NiSnO2Cl2 [Pmm2], isolated sheet, 1-layer-thick film / rev-vdW-DF2 / cleavage energy 0.3 J/m2